BaMo2F8(010) (#71), 8.3 Å film
functional: PBEsol
remark: not the ground state
ionisation energy: 4.81 eV

Zr4SnC2As (#38)
functional: r²SCAN
unit-cell parameter a: 13.59 Å
unit-cell parameter b: 3.431 Å
unit-cell parameter c: 5.943 Å
ρ: 6.981 g/cm³
⟨d_NN⟩: 2.485 Å
average distance d_avg from As to the 12 nearest atoms: 3.088 Å

Ti2Ta4Nb (P-1), neutral Ta-on-Nb antisite, 35-atom cell, from the pure elements
functional: rev-vdW-DF2
remark: doubtful: it includes the strain energy of another functional's geometry
formation enthalpy: 0.08 eV

CoCu3 (C2/m), (010) surface, 7.4 Å film
functional: WC
average DOS within approximately ±0.2 eV of the Fermi level: 0.925 states/eV per atom
spin polarisation near the Fermi level: -61.27 %
largest atomic spin magnetic moment: 1.815 μB